DFT results

compound  symmetry  case  method  remark  surface formation energy [J/m^2]  experiment
austenite (iron)  -  (001)-oriented surface, thickness t = 14.0 Å  revPBE  not the ground state  1.16  Fe (γ, Fm-3m): mean surface energy = 2.15 J/m² (high temperature, near melting point)
CGeSi2  R3m  (11-20)-oriented surface, thickness t = 5.1 Å  SevenNet-l3i5 (machine-learned potential)  -  0.77  -